DFT results

LaMgNF2 in P4/mmm, tetragonal by r2SCAN meta-GGA -> volume 12.8 Å³ per atom
In2Mo5O10 in P-1 by r2SCAN meta-GGA -> volume 12.1 Å³ per atom